We ran HSE06@PBE on HZO (HfZrO4) [P-4m2] and found that its computed band gap is 6.27 eV. When Ta2O5 [Cmmm] (-1.6% biaxial strain in the (001) plane) is calculated with r2SCAN meta-GGA, the computed band gap is 2.68 eV. In the lab, unstrained Ta2O5 (phase not stated) shows a band gap of 4.2 eV (300 K). We ran PBE0 on Cd2GaTaAs4 [Pmm2] and found that its computed band gap is 1.13 eV. When In2GaAlO6 [R3] (P = 10 GPa) is calculated with PBE+D4, the computed band gap is 2.29 eV.